First-principles data

| Formula | Space group | System | Functional | Remark | Result | lab value |
|---|---|---|---|---|---|---|
| Zn<sub>2</sub>HgSe<sub>3</sub> | Cc, no. 9 | - | BEEF-vdW | - | hole mass (harmonic mean over directions) 0.096 m_e | - |
| ZrSi2 | P6222 | - | LDA | - | calculated band gap 0.0 eV | ZrSi2 (Cmcm): band gap = 0 eV (metallic, no gap) |
| spinel Ni<sub>2</sub>GeO<sub>4</sub> | - | under 16 GPa pressure | GGA-PBEsol | - | volume 9 Å³ per atom | - |
| AuZnV<sub>6</sub> | Pm-3, no. 200 | - | GGA-PBEsol | - | density of states within about 0.2 eV of the Fermi level 1.622 states/eV per atom; spin polarisation near the Fermi level 12.96 %; shear modulus (Hill average) 74.06 GPa; Young's modulus (Hill average) 197.4 GPa; elastic constant C11 341.5 GPa; elastic constant C12 124.2 GPa | - |
| CrRbF<sub>6</sub> | R-3, no. 148 | - | GGA-PBEsol | without LO-TO splitting | top optical phonon 653 cm⁻¹ | - |
| InLaO<sub>3</sub> | P2<sub>1</sub>/m, no. 11 | - | HSE12s | - | calculated band gap 4.0 eV | - |
| ZnO | I4cm, no. 108 | (110)-plane biaxial strain: -4.5%, cell clamped out of plane | optB88-vdW | - | calculated smallest direct gap 1.331 eV | unstrained ZnO (wurtzite, P63mc): band gap = 3.2 eV |
| AuLi<sub>2</sub>NaI<sub>4</sub> | I-42m, no. 121 | - | SevenNet-0 (machine-learned potential) | without LO-TO splitting | top optical phonon 266 cm⁻¹ | - |
| Al<sub>2</sub>NiAuTi<sub>2</sub> | P-6m2, no. 187 | - | r²SCAN | - | density 7.437 g/cm³; mean distance to the nearest neighbour 2.547 Å; lattice constant a 4.332 Å; lattice constant c 5.570 Å; mean distance from the Au site to its 11 nearest neighbours 2.769 Å | - |
| PbCa<sub>2</sub>SrTeSe<sub>3</sub> | Pm, no. 6 | - | r²SCAN | - | volume 30 Å³ per atom | - |
| CdCu<sub>2</sub>SiS<sub>2</sub>Se<sub>2</sub> | Fmm2, no. 42 | - | SevenNet-l3i5 (machine-learned potential) | - | shear modulus (Hill average) 21.70 GPa; Young's modulus (Hill average) 58.50 GPa; Poisson's ratio (Hill average) 0.348; longitudinal speed of sound in a polycrystal 4.413 km/s; transverse speed of sound in a polycrystal 2.132 km/s; elastic Debye temperature 257.4 K | - |
| SrAuSi | I-4m2 | - | HSE | - | energy of formation -0.6 eV per atom | - |